## gas-phase dissociative ionization e⁻ + Al(nPr)Cl → Al(nPr) + Cl⁺ + 2 e⁻
PBE0-D3(BJ)//ωB97X-D3(BJ) results
remark: not checked against measurements
thermochemical threshold energy at 0 K: 16.79 eV

## the gas-phase dissociative electron attachment e⁻ + Si(vinyl)F → Si(vinyl) + F⁻
B2GP-PLYP-D3(BJ)//ωB97X-D3(BJ) results
remark: not checked against measurements
thermochemical threshold energy at 0 K: 2.91 eV

## gas-phase dissociative ionization e⁻ + HfEtCl → HfCl⁺ + C2H5 + 2 e⁻
CCSD(T)//ωB97X-D3(BJ) results
remark: not checked against measurements; the spin-orbit correction may lower a closed shell slightly too much
thermochemical threshold energy at 0 K: 10.00 eV

## gas-phase dissociative ionization e⁻ + Si(CH2tBu)F3 → Si(CH2tBu)F2 + F⁺ + 2 e⁻
ωB97M-V//ωB97X-D3(BJ) results
remark: not checked against measurements
thermochemical threshold energy at 0 K: 24.48 eV

## gas-phase dissociative ionization e⁻ + MeOCH2CH2OMe → CH3OCH2CH2OCH2⁺ (rearranged) + H + 2 e⁻, parent molecule: 1,2-dimethoxyethane
B2GP-PLYP-D3(BJ)//ωB97X-D3(BJ) results
remark: this method's mean absolute error is over its lab check's limit
thermochemical threshold energy at 0 K: 10.16 eV

## polar dissociation of an isolated COBr molecule to CO⁺ and Br⁻ by electron impact
ωB97M-V//ωB97X-D3(BJ) results
remark: not checked against measurements
thermochemical threshold energy at 0 K: 10.83 eV

## gas-phase dissociative ionization e⁻ + Fe(C2Me2)(CO)3 → Fe(C2Me2)(CO)2⁺ + CO + 2 e⁻, C2Me2: 2-butyne
PBE0-D3(BJ)//ωB97X-D3(BJ) results
remark: not checked against measurements
thermochemical threshold energy at 0 K: 7.93 eV

## appearance of F⁺ from gaseous CFClBr<sub>2</sub> under electron impact (co-products: CClBr<sub>2</sub> + 2 e⁻)
PBE0-D3(BJ)//ωB97X-D3(BJ) results
thermochemical threshold energy at 0 K: 21.72 eV

## the gas-phase dissociative electron attachment e⁻ + SiCl3(dmae) → SiCl2(dmae)⁻ (as loosely held pieces) + Cl, dmae: 2-dimethylaminoethoxo
B2GP-PLYP-D3(BJ)//ωB97X-D3(BJ) results
remark: not checked against measurements
thermochemical threshold energy at 0 K: 2.32 eV

## gas-phase dissociative electron attachment e⁻ + AcOnBu → CH3CH2CH2CHOC(O)CH3 + H⁻, parent molecule: butyl acetate
PBE0-D3(BJ)//ωB97X-D3(BJ) results
remark: not checked against measurements
thermochemical threshold energy at 0 K: 3.36 eV

## gas-phase dissociative ionization e⁻ + AlMe3(C2H4) → AlMe2(C2H4) + CH3⁺ + 2 e⁻
CCSD(T)//ωB97X-D3(BJ) results
remark: not checked against measurements
thermochemical threshold energy at 0 K: 12.55 eV

## dissociative attachment process e + SiH<sub>2</sub>FBr → F⁻ + SiH<sub>2</sub>Br in the gas phase
r2SCAN-D4//ωB97X-D3(BJ) results
remark: not checked against measurements
thermochemical threshold energy at 0 K: 3.06 eV

## fragmentation of an isolated BCl(NH<sub>2</sub>) molecule into BCl⁻ and NH<sub>2</sub> upon electron attachment
B2GP-PLYP-D3(BJ)//ωB97X-D3(BJ) results
remark: not checked against measurements
thermochemical threshold energy at 0 K: 4.21 eV

## gas-phase dissociative electron attachment e⁻ + TeHMe → TeH⁻ + CH3
B2GP-PLYP-D3(BJ)//ωB97X-D3(BJ) results
remark: not checked against measurements
thermochemical threshold energy at 0 K: 0.20 eV

## the gas-phase dissociative ionization e⁻ + CHCl=CHCl → CHClCH + Cl⁺ + 2 e⁻, parent molecule: (Z)-1,2-dichloroethylene
PBE0-D3(BJ)//ωB97X-D3(BJ) results
thermochemical threshold energy at 0 K: 17.00 eV

## the gas-phase ion-pair formation e⁻ + MoCpMe2 → MoCpMe⁺ + CH3⁻ + e⁻
PBE0-D3(BJ)//ωB97X-D3(BJ) results
remark: not checked against measurements; a ground state's spin is unsure
thermochemical threshold energy at 0 K: 8.46 eV

## gas-phase ion-pair formation e⁻ + Ta(NtBu)(NEtMe) → Ta(NEtMe)⁻ + NtBu⁺ (rearranged) + e⁻
r2SCAN-D4//ωB97X-D3(BJ) results
remark: not checked against measurements
thermochemical threshold energy at 0 K: 11.47 eV

## dissociative attachment of an electron to an isolated ZrF<sub>4</sub>(py) molecule to give ZrF<sub>3</sub>(py) and an atomic fluorine anion, py: pyridine
ωB97M-V//ωB97X-D3(BJ) results
remark: not checked against measurements
thermochemical threshold energy at 0 K: 3.29 eV

## ionizing electron–RuH<sub>2</sub>(PF<sub>3</sub>)<sub>4</sub> collision producing RuH<sub>2</sub>(PF<sub>3</sub>)<sub>3</sub> + PF<sub>3</sub>⁺ + 2e in the gas phase
B2GP-PLYP-D3(BJ)//ωB97X-D3(BJ) results
remark: not checked against measurements
thermochemical threshold energy at 0 K: 13.32 eV

## gas-phase ion-pair formation e⁻ + MeCp → C5H4⁻ (SMILES [C]1C=CC=C1) + CH3⁺ + e⁻, parent molecule: methylcyclopentadienyl radical
ωB97M-V//ωB97X-D3(BJ) results
remark: not checked against measurements
thermochemical threshold energy at 0 K: 12.57 eV

## the gas-phase ion-pair formation e⁻ + 1-C4H8 → CH2CHCH2CH2⁺ (rearranged) + H⁻ + e⁻, parent molecule: 1-butene
B2GP-PLYP-D3(BJ)//ωB97X-D3(BJ) results
remark: not checked against measurements
thermochemical threshold energy at 0 K: 10.27 eV

## dissociative attachment process e + ScOCl → Cl⁻ + ScO in the gas phase
B2GP-PLYP-D3(BJ)//ωB97X-D3(BJ) results
remark: not checked against measurements
thermochemical threshold energy at 0 K: 1.20 eV

## the gas-phase ion-pair formation e⁻ + InMeEt → InMe⁺ + C2H5⁻ + e⁻
PBE0-D3(BJ)//ωB97X-D3(BJ) results
remark: not checked against measurements
thermochemical threshold energy at 0 K: 8.56 eV

## gas-phase dissociative electron attachment e⁻ + ZnCl(NEtMe) → ZnCl + NEtMe⁻
r2SCAN-D4//ωB97X-D3(BJ) results
remark: not checked against measurements
thermochemical threshold energy at 0 K: 2.19 eV

## dissociative electron ionisation of an isolated TiClBr molecule into TiCl⁺, atomic bromine and 2 outgoing electrons
B2GP-PLYP-D3(BJ)//ωB97X-D3(BJ) results
remark: not checked against measurements
thermochemical threshold energy at 0 K: 11.40 eV

## gas-phase dissociative electron attachment e⁻ + GeMe2(NH2)2 → GeMe2(NH2)⁻ + NH2
B2GP-PLYP-D3(BJ)//ωB97X-D3(BJ) results
remark: not checked against measurements
thermochemical threshold energy at 0 K: 2.54 eV

## gas-phase dissociative electron attachment e⁻ + nPrNH2 → nPr + NH2⁻, parent molecule: propylamine
ωB97M-V//ωB97X-D3(BJ) results
remark: not checked against measurements
thermochemical threshold energy at 0 K: 2.94 eV

## Br atom elimination from TaCl<sub>2</sub>Br upon gas-phase electron capture to leave the TaCl<sub>2</sub>⁻ anion
r2SCAN-D4//ωB97X-D3(BJ) results
remark: not checked against measurements; a ground state's spin is unsure
thermochemical threshold energy at 0 K: 2.96 eV

## RuF⁻ + CO⁺ ion-pair channel of gas-phase RuF(CO) under electron impact
ωB97M-V//ωB97X-D3(BJ) results
remark: not checked against measurements
thermochemical threshold energy at 0 K: 14.76 eV

## gas-phase dissociative ionization e⁻ + HfCp2(NH2)2 → HfCp2(NH2) + NH2⁺ + 2 e⁻
B2GP-PLYP-D3(BJ)//ωB97X-D3(BJ) results
remark: not checked against measurements
thermochemical threshold energy at 0 K: 14.84 eV

## the gas-phase dissociative electron attachment e⁻ + SnCl3(O2CH) → SnCl2(O2CH) + Cl⁻
B2GP-PLYP-D3(BJ)//ωB97X-D3(BJ) results
remark: not checked against measurements
thermochemical threshold energy at 0 K: -0.06 eV

## the gas-phase ion-pair formation e⁻ + SnH2Ph → SnH2⁺ (as loosely held pieces) + Ph⁻ + e⁻
r2SCAN-D4//ωB97X-D3(BJ) results
remark: not checked against measurements
thermochemical threshold energy at 0 K: 9.07 eV